Computed values

We ran RPBE ΔSCF on r²SCAN+rVV10 geometries on a C atom (in C5O5W; bonded to O and W; one of 2 alike) of the adsorbed product of the step W(CO)5* → W(CO)4* + CO* (earlier: W(CO)6 dissociates at its bond to CO) on adsorbate-free Rh(111) (adsorbed at an areal density of 1.01/nm²) (remark: its lab check passed, but had no case like this; the product may have lower forms) and found that its C 1s binding energy (referenced to the Fermi level, calibrated to one measured line) is 285.36 eV.

When the reaction Al(Me-amd)(CH3)* → Al(CH3)* + Me-amd* on Cu(111) (Me-amd: N,N'-dimethylacetamidinate) is calculated with harmonic transition-state theory on r²SCAN+rVV10//rev-vdW-DF2 (remark: the same calculation in rev-vdW-DF2 missed its lab check on barriers), the log10 kf(200 °C) in s⁻¹ is 1.6, the log10 kf(300 °C) in s⁻¹ is 3.3, the log10 kf(400 °C) in s⁻¹ is 4.5 and the log₁₀(k_−1/s⁻¹), reverse step, per site with θ = 1 for each reacting adsorbate, T = 300 °C is 10.5.

We ran one-shot HSE06 on r²SCAN+rVV10 orbitals and geometries on a free-standing (001) slab of polar orthorhombic (Pca21) ZrO2 with 2 cation layers (polar c axis, 2 H2O adsorbed on each surface per 27 Å² cell, surfaces labeled by the as-cut polarization) (remark: the same calculation in r2SCAN+rVV10 missed its lab check; the film left that phase as it relaxed, and what it became depends on the search; rough, as the bare film leaves this phase) and found that its reaction energy per H2O taken up by the bare film (negative if exothermic) is -1.069 eV.

We ran LAK ΔSCF on r²SCAN geometries on an O atom (neighbours Zn at 1.93 Å (which has 4 O), Zn at 1.95 Å (3 O), In at 2.01 Å (5 O); 2.89 Å from the defect) at an O vacancy holding one H (charge +1; as H on metal; the missing O was bonded to 4 Zn; nearest metals Zn at 1.8 Å, Zn at 1.8 Å, Zn at 2.4 Å, Zn at 2.9 Å and Zn at 3.1 Å) in a-InZnO (In:Zn = 1:5) (remark: not checked against measurements; a learned potential made the glass; without the cell's charged background, about 0.2 eV higher per unit of positive charge) and found that its O 1s binding energy relative to the average for oxygen in the defect-free film is -0.84 eV.

We ran HISS on Mn_{i} in diamond-cubic germanium (space group Fd-3m, No. 227) (total spin moment of 5 μB in the +2 charge state and 4 μB in the +1 charge state) and found that its generalised configuration coordinate offset ΔQ between the +2 and +1 charge states is 1.59 amu^½ Å and its ΔR_max between charge states +2 and +1 is 0.07 Å.

We ran r²SCAN+rVV10 on orthorhombic Pbcn HfO2 (on a (011) polar-phase template at +3% epitaxial strain, each phase in its own minimum-energy orientation) (remark: not checked against measurements) and found that its relative energy with respect to the ferroelectric Pca2_1 film is 44.2 meV per formula unit.

When the reaction Ru(tmm)(CO)3 → C7H5O3Ru* + H* (by C-H scission, with the H going to the surface's N; Ru(tmm)(CO)3 = tricarbonyl(trimethylenemethane)ruthenium) on bare TiN(100) (1.16 nm² cell, gas at 10 Pa) is calculated with transition-state theory on rev-vdW-DF2//r²SCAN+rVV10 (remark: this method missed its lab check on sticking probabilities; the product can fall back, so it assumes a further step that takes 1 s; with estimated vibrations), the log10 of the net turnover frequency in s⁻¹ at 150 °C, neglecting competing reactions is -20.8, the log10 of the net turnover frequency in s⁻¹ at 250 °C, neglecting competing reactions is -19.8, the log10 of the net turnover frequency in s⁻¹ at 350 °C, neglecting competing reactions is -19.1 and the log10 of the net turnover frequency in s⁻¹ at 450 °C, neglecting competing reactions is -18.6.

We ran r²SCAN+rVV10 on rescaled r²SCAN geometries on Cl at a vacancy trap site in W (wolfram) (space group Im-3m, No. 229) (vacancies in thermal equilibrium, HCl and H2 partial pressures of 1 bar each, neglecting compound formation) (remark: not checked against measurements) and found that its common logarithm of the equilibrium Cl-to-host atom ratio in solid solution at 100 °C is -76.0, its common logarithm of the equilibrium Cl-to-host atom ratio in solid solution at 400 °C is -43.9 and its common logarithm of the equilibrium Cl-to-host atom ratio in solid solution at 800 °C is -28.9.